DFT results

r2SCAN+rVV10 gives a (010)-oriented surface of potassium sodium indium antimonide K2NaInSb2 (No. 64) (top layer K, then Sb) a tensile surface stress τ averaged over in-plane directions of 0.3 N/m.
r2SCAN+U+rVV10 gives the bismuth manganese chloride BiMnCl6 (No. 5) a formation energy per atom of -1.17 eV/atom.
r2SCAN with HSE06 band edges gives a vacancy on the Cu sublattice (VCu) in copper cadmium germanium selenide (No. 31) (in the growth that favours it most) a formation energy at the VBM for charge state 0 of 0.63 eV and a formation energy at the VBM for charge state -1 of 0.68 eV.
r²SCAN gives a (10-10)-oriented surface of calcium nickel silicide CaNi2Si (No. 194) (top layer a half-occupied layer of Si, then CaNi2) a tensile surface stress τ averaged over in-plane directions of -0.1 N/m.